Simulation summary

Hafnium replacing aluminum (Hf_Al) in wurtzite aluminum nitride (charge 0, spin 1/2, about Cs symmetry, nucleus: Al with 4 N at 1.90 to 1.92 Å, 2.98 Å from the atom with the most spin, mean of 2 alike) was studied in DD-PBE0 on HSE06 geometries (remark: the isotropic part lacks core polarization), where its isotropic hyperfine parameter a for ²⁷Al equals 8.01 MHz and its ²⁷Al anisotropic hyperfine constant b (A∥ = a + 2b) equals 7.88 MHz. Within DD-PBE0 on HSE06 geometries, a complex of germanium replacing aluminum and germanium replacing aluminum (Ge_Al–Ge_Al) in alpha-alumina (charge -1, spin 1/2, about C1 symmetry, nucleus: Al with 6 O at 1.82 to 1.99 Å, 2.85 Å from the atom with the most spin) (remark: this charge is never the stable one; the isotropic part lacks core polarization) is found to have an isotropic hyperfine parameter a for ²⁷Al of -4.91 MHz and a ²⁷Al anisotropic hyperfine constant b (A∥ = a + 2b) of 0.49 MHz.